DFT results

When As2PoTe2 (Pnma) is calculated with HSE06, the calculated smallest valence-to-conduction band separation at the same k-point is 0.41 eV.
We ran PBE on IrF9 (R-3, no. 148) and found that its ρ is 2.03 g cm⁻³, its energy relative to the most stable decomposition products is 281 meV/atom and its E_coh is 2.55 eV per atom.
When Al2LiKS4 (P21, no. 4) is calculated with HSE06, the calculated energy gap is 4.76 eV.
In the lab, LaSi2 (tetragonal, I41/amd) shows a superconducting temperature of 2.3 K. We ran isotropic Eliashberg theory in PBEsol on LaSi2 (P6/mmm) and found that its isotropic Eliashberg T_c is 10.2 K.
When Pb2PdF6 (Cmce) is calculated with HSE06, the calculated smallest valence-to-conduction band separation at the same k-point is 3.57 eV.
When PdAgK2F6 (I4/m, no. 87) is calculated with r2SCAN, the highest magnetic moment on any atom is 0.77 μ_B, the saturation magnetisation μ_0M_s is 0.07 T, the absolute DOS spin polarization at E_F is 100 % and the energy of the lowest non-ferromagnetic order relative to the ferromagnetic state is 8 meV per magnetic atom.
We ran r2SCANh on Cs2AgF6 (I4/mmm) and found that its calculated energy gap is 1.68 eV.
When CrTiO3 (Cc) (double counting: following, kelvin: 600) is calculated with PBEsol+DMFT at 600 K, paramagnetic, the largest screened local moment along one axis from paramagnetic DMFT is 2.9 μ_B and the largest equal-time local moment along one axis in DMFT is 3.02 μ_B.
When A-type Pr2O3 is calculated with r2SCAN (remark: 4f moments left out), the net magnetic moment μ is 0.00 μ_B/atom.
When Ta2OsRh (P4/mmm) is calculated with PBE, the V/N is 16.1 Å³/atom.
We ran r2SCAN+rVV10 on Na2Mg(SO3)2·2H2O (P-1, no. 2) and found that its V/N is 11.1 Å³/atom.
Experiment gives SiC (3C, F-43m) a formation enthalpy of -0.325 eV/atom (298 K). When 24R-SiC (R3m) is calculated with PBE, the E_form is -0.20 eV per atom.
We ran r2SCAN on Mn2GeO5 (C2/c, no. 15) and found that its E_form is -1.92 eV per atom.
We ran PBEsol+U+V on NiF3 (R-3, no. 148) (element: Ni) and found that its mean linear-response U is 9.48 eV, its mean linear-response V (metal–ligand) is 1.44 eV and its d-state share of the valence band edge calculated with PBEsol+U+V is 7 %.
We ran r2SCAN+D4 on Bi2O2Te (I4/mmm, no. 139) and found that its ρ is 9.54 g cm⁻³ and its energy relative to the most stable decomposition products is -20 meV/atom.
We ran PBE on Ti2OS (P63/mmc, no. 194) and found that its V/N is 12.4 Å³/atom.
When Ag2O (Pn-3m) is measured, the formation enthalpy is -0.106 eV/atom (298 K). We ran PBE on Ag2O (P-3m1, no. 164) and found that its E_form is 0.06 eV per atom.
We ran r2SCAN on Mg3BaSiN4 (P-1, no. 2) and found that its E_form is -1.07 eV per atom.
We ran PBE on GaLiO2 (Pna21, no. 33) and found that its K_0 is 85 GPa.
When GeSiH2 (P3m1, no. 156) is calculated with r2SCAN, the E_form is 0.07 eV per atom.
We ran HSE06 on PbRb2F6 (Fm-3m, no. 225) and found that its calculated energy gap is 5.62 eV.
We ran r2SCAN on AlGaTiGe (I-4m2, no. 119) and found that its E_form is -0.37 eV per atom.
When GeSiTe3 (F-43m, no. 216) is calculated with PBE, the net magnetic moment μ is 0.00 μ_B/atom.
We ran r2SCAN on BiPbPd2 (P-6m2, no. 187) and found that its energy relative to the most stable decomposition products is 2 meV/atom and its DOS at E_F is 0.50 per eV per atom.